Computed values

| Formula | Symmetry | Case | Functional | Remark | M_tot per cell [μ_B] | Largest local spin magnetic moment μ_spin [μ_B] |
|---|---|---|---|---|---|---|
| InGa4AlN6 | P3m1 | Fe substituting for Ga (site 2 of 4), 8.33% Fe | DFT (PBEsol) | - | 5 | 3.740 |
| trigonal GaAl5P3As3 | P3m1 | sulfur replacing phosphorus (site 1 of 3), sublattice concentration 1/9 | WC | doubtful | 0.060 | 0.002 |